Calculated properties

According to HSE06, Li10Zn4O9 [P42/nmc] (+0.5% biaxial strain in the (001) plane) has a relative change in the (001) interplanar spacing of -0.375 %.
At the PBEsol level, LaNd2SnO [P4/mmm] (+2% biaxial strain in the (001) plane) shows a relative change in the (001) interplanar spacing of -1.119 %.